{"compound": "tetragonal intermetallic Mg2NbIn4", "space_group": "I4/mmm, #139", "method": "r2SCAN meta-GGA", "L*": 76, "CIE a*": -1, "CIELAB yellow-blue coordinate b*": -8, "chroma in the CIE L*a*b* colour space": 8}
{"compound": "PdAgAu2", "space_group": "Fm-3m", "method": "r2SCAN meta-GGA", "volume [Å³ per atom]": 16.9}
{"compound": "trigonal Ba2OClF", "space_group": "P3m1, #156", "method": "HSE06 hybrid DFT", "theoretical energy band gap [eV]": 4.71}
{"compound": "triclinic C10H26IKN2O6", "space_group": "P-1, #2", "method": "r2SCAN+rVV10", "mean atoms-in-molecules (AIM) basin volume for K [Å³]": 20.2, "mean atoms-in-molecules (AIM) basin volume for C [Å³]": 8.0, "mean atoms-in-molecules (AIM) basin volume for O [Å³]": 18.2, "mean atoms-in-molecules (AIM) basin volume for N [Å³]": 7.3, "mean atoms-in-molecules (AIM) basin volume for H [Å³]": 5.3, "mean atoms-in-molecules (AIM) basin volume for I [Å³]": 51.8}
{"compound": "tetragonal intermetallic MgTa2Ni9", "space_group": "P4/mmm, #123", "method": "r2SCAN meta-GGA", "(ρλ)_max (worst transport axis) [×10⁻¹⁶ Ω m²]": 78.1}
{"compound": "orthorhombic intermetallic LaAg6Sn6", "space_group": "Immm, #71", "method": "r2SCAN meta-GGA", "plasma energy ħω_p [eV]": 4.69, "root-mean-square Fermi velocity [×10⁵ m/s]": 7.47, "λ × ρ0 [×10⁻¹⁶ Ω m²]": 17.9, "min. plasma freq. [eV]": 4.16, "maximum plasma energy ħω_p [eV]": 4.98, "ρ × λ (best axis) [×10⁻¹⁶ Ω m²]": 15.3}
{"compound": "tetragonal RhNiLaB2C", "space_group": "I-4m2, #119", "method": "r2SCAN meta-GGA", "EFG Vzz (La) [×10²¹ V/m²]": 9.53, "EFG asymmetry (La)": 0.00, "La quadrupolar coupling constant CQ (absolute value) [MHz]": 47.5, "maximum lanthanum nuclear quadrupole resonance (NQR) frequency [MHz]": 10.2, "EFG Vzz (Ni) [×10²¹ V/m²]": 4.42, "EFG asymmetry (Ni)": 0.00}
{"compound": "Mg2NiZn2", "space_group": "Ibam", "method": "r2SCAN meta-GGA", "wavelength of the dip in reflectivity [nm]": 460, "reflectance at the local minimum of the reflection spectrum [%]": 66}